Simulation summary

1. Si(111) whose top-layer Si atoms each carry one F, etch step ClF3(g) → ClF (near the surface, with no covalent bond to it) + 2 F (together on the site's own Si), with the surface's Si-Si (the named bond) parted (the first reaction of ClF3 near the Si-Si back bond of (*Si)3SiF), in-plane supercell area: 1.15 nm2: r²SCAN+rVV10 zero-point correction to the adsorption energy before reaction 0.02 eV, zero-point correction to the reaction energy (from the separated reactants to the product) -0.02 eV
2. Cl/Ge(111), reaction PH3(g) + Cl* → PH2* + HCl(g) (exchange with a surface group; the two bonds swap partners) at a surface Ge atom, 1.25 nm² simulation cell: r²SCAN+rVV10 zero-point correction to the adsorption energy before reaction 0.02 eV, zero-point correction to the reaction energy (from the separated reactants to the separated products) -0.01 eV
3. clean AlN(0001)-2×2 with Al adatoms, reaction SiH4(g) → SiH3* + H* (dissociative adsorption; SiH3 goes to the Al adatom and H to the Al rest atom) at an adatom and the nearest rest atom (bare Al and bare Al), 1.00 nm² cell: r²SCAN+rVV10 zero-point correction to the adsorption energy before reaction 0.04 eV
4. hydroxylated monoclinic ZrO2(001), with 7.5 bridging OH per nm², reaction O-H* + Hf(NEtMe)4 → O-Hf(NEtMe)3* + HNEtMe (first ligand exchange), computational cell spanning 1.07 nm^2: r²SCAN+rVV10 zero-point correction to the adsorption energy before reaction 0.01 eV, zero-point correction to the reaction energy (from the separated reactants to the separated products) 0.03 eV
5. Si0.5Ge0.5(100)-(2×1) slab with every dimer atom bonded to a single F, etch step F2(g) → F (on its neighbour Si and a further Si) + F (on its neighbour Si), with the surface's Si-Si parted (the first reaction of F2 near the Ge-Si dimer bond of (*Si)2(*SiF)GeF), four-coordinate germanium site, initial bond distances 1.74 Å to fluorine and 2.40, 2.41 and 2.46 Å to silicon, 1.22 nm² cell: r²SCAN+rVV10 (remark: one random arrangement of the alloy) zero-point correction to the adsorption energy before reaction 0.03 eV, zero-point correction to the reaction energy (from the separated reactants to the product) 0.05 eV
6. bare a-Al2O3, ligand transfer O* + SiF4 → O-SiF3* + F*, which hands F to a top Al atom (originally bonded to 3 O), in-plane supercell area: 1.11 nm2: r²SCAN+rVV10 (remark: one patch of a glass that a learned potential made) zero-point correction to the adsorption energy before reaction 0.04 eV, zero-point correction to the reaction energy (from the separated reactants to the product) 0.03 eV